DFT results

Calculations on Sb substituting for Bi in KBi2 [Fd-3m] (1 in 16) with vdW-DF-cx (remark: doubtful: the k-mesh, or the interpolation on it, may be too coarse) yield an average DOS within approximately ±0.4 eV of the Fermi level of 0.293 states/eV per atom.
Calculations on V$_{As}^{0}$ in lautite (AsCuS) [Pnma] (24-atom simulation cell) with DFT (r2SCAN) yield an average DOS within approximately ±0.4 eV of the Fermi level of 0.281 states/eV per atom.
Calculations on S$_{C}$ (site 1 of 2) in C$_3$Hf$_5$N$_2$ [C2/m] (1-in-9 replacement) with LAK yield an average DOS within approximately ±0.4 eV of the Fermi level of 0.208 states/eV per atom.
Calculations on t-Bi$_2$Pt with DFT (PBE) yield an average DOS within approximately ±0.4 eV of the Fermi level of 0.432 states/eV per atom.
With PBE+D3(BJ), we obtain for Mo$_3$NbS$_8$ [Pmm2] an average DOS within approximately ±0.4 eV of the Fermi level of 0.240 states/eV per atom.
With rev-vdW-DF2, we obtain for V$_{S}^{0}$ (next to 2 Hf and 1 Zr) in HfS$_2$Te$_2$Zr [Pm] (24-atom simulation cell) an average DOS within approximately ±0.4 eV of the Fermi level of 0.430 states/eV per atom.
With rev-vdW-DF2, we obtain for W$_{Ti}$ in N$_3$TiZr$_2$ [P$\bar{3}$m1] (1-in-4 replacement) an average DOS within approximately ±0.4 eV of the Fermi level of 0.368 states/eV per atom.
With DFT (r2SCAN), we obtain for V$_{Ti}^{0}$ in HfN$_3$TiZr [P3m1] (24-atom simulation cell) an average DOS within approximately ±0.4 eV of the Fermi level of 0.283 states/eV per atom.
With DFT (LDA), we obtain for C substituting for N in Sc3NSe3 [P-62m] (25% C) an average DOS within approximately ±0.4 eV of the Fermi level of 0.174 states/eV per atom.
With DFT (PBE), we obtain for Ta$_{Hf}$ (site 1 of 3) in Al$_2$C$_3$Hf$_5$ [R$\bar{3}$m] (doped with 20% tantalum) an average DOS within approximately ±0.4 eV of the Fermi level of 0.310 states/eV per atom.
With DFT (r2SCAN), we obtain for Hf [Cmcm] an average DOS within approximately ±0.4 eV of the Fermi level of 0.745 states/eV per atom.
With DFT (PBE), we obtain for Zr substituting for W in D019 WCo3 [P63/mmc] (1 in 6) (remark: doubtful: the average over energy may be far from the value at the Fermi level itself, and can even change the other way) an average DOS within approximately ±0.4 eV of the Fermi level of 0.861 states/eV per atom and a degree of spin polarisation around E$_F$ of -12.89 %.
With DFT (r2SCAN), we obtain for MoRu [Pm$\bar{3}$m] an average DOS within approximately ±0.4 eV of the Fermi level of 1.251 states/eV per atom, a degree of spin polarisation around E$_F$ of 33.67 % and a maximum local spin moment of 0.673 Bohr magnetons.
With DFT (PBEsol), we obtain for an atomically thin sheet of B$_2$CTe (remark: doubtful) an average DOS within approximately ±0.4 eV of the Fermi level of 0.236 states/eV per atom.
With vdW-DF-cx, we obtain for W$_{Hf}$ in C15 HfZn$_2$ [Fd$\bar{3}$m] (1-in-8 replacement) an average DOS within approximately ±0.4 eV of the Fermi level of 0.867 states/eV per atom.
Calculations on hcp Ir [P6$_3$/mmc] with DFT (r2SCAN) yield an average DOS within approximately ±0.4 eV of the Fermi level of 1.111 states/eV per atom.
Calculations on face-centered cubic Ag with DFT (LDA) (remark: doubtful) yield an average DOS within approximately ±0.4 eV of the Fermi level of 0.261 states/eV per atom.
With optB88-vdW, we obtain for Ag$_{Ti}$ (site 2 of 3) in Si$_4$Ti$_3$Zr [Pm] (1-in-12 replacement) an average DOS within approximately ±0.4 eV of the Fermi level of 0.475 states/eV per atom.
With DFT (PBE), we obtain for Nb$_{Ti}$ in LaSi$_2$Ti [Pmc2$_1$] (doped with 25% niobium) an average DOS within approximately ±0.4 eV of the Fermi level of 0.749 states/eV per atom.
With r2SCAN+rVV10, we obtain for P$_{Se}$ (next to 3 Mo) in MoSe$_4$Ta [P$\bar{6}$m2] (1-in-16 replacement) (remark: doubtful) an average DOS within approximately ±0.4 eV of the Fermi level of 0.406 states/eV per atom.
With DFT (r2SCAN), we obtain for Co$_3$NiSi$_4$ [R3] an average DOS within approximately ±0.4 eV of the Fermi level of 0.338 states/eV per atom.
Calculations on V$_{Ti}^{0}$ (next to 4 C and 2 N) in CN$_2$Ti$_3$ [I4/mmm] (30-atom simulation cell) with optB88-vdW yield an average DOS within approximately ±0.4 eV of the Fermi level of 0.321 states/eV per atom.
With DFT (r2SCAN), we obtain for Au$_{Ni}$ in Co$_2$NiS$_4$ [I4$_1$/amd] (1-in-4 replacement) an average DOS within approximately ±0.4 eV of the Fermi level of 0.482 states/eV per atom.
With DFT (r2SCAN), we obtain for C$_{N}$ (site 2 of 2) in NNbTa [P31m] (1-in-9 replacement) an average DOS within approximately ±0.4 eV of the Fermi level of 0.349 states/eV per atom.
Calculations on V$_{Zr}^{0}$ in C$_2$Hf$_3$N$_2$Zr [I4/mmm] (32-atom simulation cell) with DFT (PBEsol) yield an average DOS within approximately ±0.4 eV of the Fermi level of 0.185 states/eV per atom.
With optB86b-vdW, we obtain for B$_{C}$ (next to 5 Hf and 1 Ti) in C$_3$Hf$_2$Ti [I4/mmm] (1-in-15 replacement) an average DOS within approximately ±0.4 eV of the Fermi level of 0.183 states/eV per atom.
Calculations on L12 Pd$_3$Ti with DFT (PBE) yield an average DOS within approximately ±0.4 eV of the Fermi level of 0.369 states/eV per atom.
With DFT (LDA), we obtain for W$_{Ti}$ in N$_3$Ti$_2$Zr [I4/mmm] (1-in-10 replacement) an average DOS within approximately ±0.4 eV of the Fermi level of 0.407 states/eV per atom.
Calculations on Cd$_{Li}$ (site 4 of 6) in Li$_{11}$Mg [P$\bar{6}$m2] (1-in-44 replacement) with DFT (PBEsol) yield an average DOS within approximately ±0.4 eV of the Fermi level of 0.439 states/eV per atom.
Calculations on N$_{O}$ (site 1 of 3) in CuO$_6$Sn$_5$ [P4mm] (doped with 8.33% nitrogen) with rev-vdW-DF2 yield an average DOS within approximately ±0.4 eV of the Fermi level of 0.192 states/eV per atom.
Calculations on Sn$_{Zr}$ (site 1 of 2) in HfN$_5$Zr$_4$ [R$\bar{3}$m] (doped with 8.33% tin) with DFT (LDA) yield an average DOS within approximately ±0.4 eV of the Fermi level of 0.301 states/eV per atom.
Calculations on V$_{Hf}^{0}$ in HfIr$_2$Si$_4$Ti [Pm] (32-atom simulation cell) with DFT (r2SCAN) yield an average DOS within approximately ±0.4 eV of the Fermi level of 0.470 states/eV per atom.